Compound, System, Functional, Remark, Result
"Ru(0001), with a quarter layer of O in hcp hollows (2×2)", "C atom (in C8H20N2Si; bonded to 2 H, N and C; C-N 1.50 Å, C-C 1.52 Å; one of 2 alike) of reacted SiH2(NEt2)2 (split into C8H20N2Si (on O and Ru) and 2 × H (on Ru)), coverage 0.57 per nm²", RPBE ΔSCF on r²SCAN+rVV10 geometries, "its lab check passed, but had no case like this; other products may be lower", "core-level C 1s binding energy (from the Fermi level, calibrated to one measured line) 285.41 eV"
clean (-111) face of HfO2 in the monoclinic phase, "C atom (in C3H9Si; bonded to 3 H and Si; one of 3 alike) of reacted SiMe3F (split into C3H9Si (on O) and F (on Hf)), coverage 0.76 per nm²", PBEsol ΔSCF on r²SCAN+rVV10 geometries, "its lab check passed, but had no case like this; other products may be lower", "core-level C 1s binding energy (from the vacuum level of the adsorbate-free surface, calibrated to one measured line) 289.29 eV"
α-cristobalite SiO2(101) with 4.9 single silanols per nm², "C atom (in C8H23N4Ta; bonded to 3 H and N; one of 7 alike) of the adsorbed product of the step O-Ta(NMe2)4* + H → O-Ta(NMe2)3(NMeCH2)* + H2 (earlier: Ta(NMe2)5 binds at O-H and loses NMe2 as HNMe2), coverage 0.61 per nm²", HSE06 ΔSCF on r²SCAN+rVV10 geometries, "its lab check passed, but had no case like this; the product may have lower forms", "core-level C 1s binding energy (from the vacuum level of the adsorbate-free surface, calibrated to one measured line) 291.00 eV"